First-principles data

With HSE06+rVV10 on r2SCAN+rVV10 geometries, we obtain for one Re atom on free-standing pristine monolayer 1H-WS2 (remark: the same calculation in r2SCAN+rVV10 missed its lab check; a second code binds it more weakly) a relative energy of the permeation transition state (reference: isolated atom) of 1.02 eV. Calculations on one Ir atom on free-standing monolayer 1H-MoS2 with O substituting both S atoms of one column with HSE06+rVV10 on r2SCAN+rVV10 geometries (remark: the same calculation in r2SCAN+rVV10 missed its lab check) yield a relative energy of the permeation transition state (reference: isolated atom) of 0.09 eV and an energy at the through-sheet saddle point with respect to an adatom on the defect-free sheet of 3.12 eV. With r2SCAN+rVV10, we obtain for single Pt atom on freestanding graphene with a divacancy whose 4 edge carbons each bind a single H (remark: this method missed its lab check; the highest hop lies on one face, not in the crossing) a relative energy of the permeation transition state (reference: isolated atom) of -1.46 eV, a ΔE_TS for passing through the sheet (ref. bulk Pt) of 4.65 eV and an energy at the through-sheet saddle point with respect to an adatom on the defect-free sheet of 0.29 eV. With r2SCAN+rVV10, we obtain for one Sb atom on unsupported monolayer h-BN with a four-atom pore (one N and its three neighbours missing) (remark: this method missed its lab check; the top is a crossing of two electronic states) a relative energy of the permeation transition state (reference: isolated atom) of -6.80 eV, a ΔE_TS for passing through the sheet (ref. bulk Sb) of -4.01 eV and an energy at the through-sheet saddle point with respect to an adatom on the defect-free sheet of -6.64 eV.